crystal; symmetry; case; method; remark; result; measured
RbAu2PSe4; I222; -; DFT (LDA); doubtful: it relaxed to a cell whose proportions differ from the given one's by over 8%; atomic volume 26.1 Å^3/atom; -
Li2UBr6; P-31c; -; HISS; "not the ground state; doubtful"; calculated band gap E_g 4.12 eV; -
β1-potassium hexafluorouranate(IV); -; -; HISS; -; calculated band gap E_g 5.29 eV; -
Mg3La3Au2In; P31m; -; DFT (r2SCAN); -; "unit-cell parameter a 7.708 Å; c-axis length 4.575 Å"; -
ScNiGa2(010) surface; Cmcm; 18.9 Å thick; DFT (r2SCAN); -; electron work function 3.37 eV; -
TaAsO5; P4/n; -; DFT (r2SCAN); -; electron band mass 0.66 m₀; -
Ba3In4Ge2; C2/m; neutral interstitial In, 27 atoms per supercell, pure elements as reference; DFT (r2SCAN); doubtful: it includes the strain energy of another functional's geometry; E_f 1.57 eV; -
CaNi5; P6/mmm; neutral vacant Ca site, calculated in a cell of 36 atoms; PBEsol+DMFT; -; "largest lasting magnetic moment of any d shell in the paramagnetic regime 0.413 μ_B; largest instantaneous d-shell magnetic moment 1.024 μ_B"; -
V5Mo4Rh; P4/mmm; -; r2SCAN+SOC; -; atomic volume 14.2 Å^3/atom; -
scheelite-type barium molybdate; I4_1/a; Ni at the Mo position, 1 out of 4; WC; doubtful; calculated maximum gap around the Fermi energy 1.348 eV; undoped BaMoO4 (scheelite, I41/a): optical gap = 4.47 eV (powder, ball-milled 30 min at 850 rpm, crystallite size 27 nm, UV-Vis absorption)
Cs5AuO2Se; P4/mmm; neutral Au on the Se site, 36 atoms per supercell, pure elements as reference; r2SCAN+D4; doubtful: it includes the strain energy of another functional's geometry; E_f 3.40 eV; -
ZnInNO(100) surface; Pca2_1; 8.8 Å thick; DFT (PBEsol); -; specific surface energy 1.14 J m⁻²; -
lutetium oxyselenide (Lu2O2Se); P6_3/mmc; neutral vacant Se site, calculated in a cell of 30 atoms; hybrid DFT (HSE06); -; "calculated maximum gap around the Fermi energy 1.087 eV; calculated energy of the lowest unoccupied state relative to the highest occupied state 0.967 eV"; -
TaNbGe; Pnma; -; r2SCAN+SOC; -; ΔE_f -0.47 eV atom⁻¹; -
BaBi4O6Cl2; I4/mmm; S at the Cl position, 1 out of 4; r2SCAN+D3(BJ); -; density of states N(E) averaged over approximately E_F ± 0.4 eV 0.333 states/eV per atom; -
La2PtPdP2; P-6m2; As at the P position (next to 3 Pd), 1 out of 8; PET-OMat-S (machine-learned potential); -; ΔE_sub 0.24 eV; -